First-principles data

- SnPtLu (#216): r²SCAN theoretical density 11.69 g/cm^3, E_compound − E_competing phases 11 meV atom⁻¹, cohesive energy 5.54 eV atom⁻¹, D(EF) 0.82 per eV per atom
- Ba4Mn3Th(PO4)8 (C2/m): r²SCAN+U theoretical density 4.21 g/cm^3, E_compound − E_competing phases 47 meV atom⁻¹
- Ag2CdSnSe2S2 (C2): r²SCAN+rVV10 theoretical density 5.39 g/cm^3, E_compound − E_competing phases 20 meV atom⁻¹, cohesive energy 3.23 eV atom⁻¹
- Cu2ReCl6 (Pnn2): r²SCAN+rVV10 theoretical density 4.51 g/cm^3, E_compound − E_competing phases 29 meV atom⁻¹, cohesive energy 3.48 eV atom⁻¹
- Co2PrGe2 (#139): r²SCAN theoretical density 7.94 g/cm^3, E_compound − E_competing phases -29 meV atom⁻¹, D(EF) 0.56 per eV per atom
- WCo3N4 (#31): r²SCAN theoretical density 7.50 g/cm^3, E_compound − E_competing phases 93 meV atom⁻¹, cohesive energy 5.25 eV atom⁻¹
- Mg2Y2Si2Te (#194): r²SCAN+rVV10 theoretical density 3.93 g/cm^3, E_compound − E_competing phases 20 meV atom⁻¹, cohesive energy 4.34 eV atom⁻¹
- ordered InGa0.5Al0.5O3 (#2): r²SCAN theoretical density 5.82 g/cm^3, E_compound − E_competing phases 19 meV atom⁻¹, cohesive energy 5.08 eV atom⁻¹
- In31TcO32 (P4mm): r²SCAN theoretical density 5.93 g/cm^3, E_compound − E_competing phases 45 meV atom⁻¹, cohesive energy 4.19 eV atom⁻¹
- Sc2SiTe (#166): r²SCAN+rVV10 theoretical density 4.45 g/cm^3, E_compound − E_competing phases 48 meV atom⁻¹, cohesive energy 5.02 eV atom⁻¹, D(EF) 0.15 per eV per atom
- Hg2Pd (#123): r²SCAN theoretical density 12.61 g/cm^3, E_compound − E_competing phases -8 meV atom⁻¹, cohesive energy 1.86 eV atom⁻¹, D(EF) 0.39 per eV per atom
- CuK2Cl3 (#62): r²SCAN+rVV10 theoretical density 2.75 g/cm^3, E_compound − E_competing phases 0 meV atom⁻¹, cohesive energy 3.39 eV atom⁻¹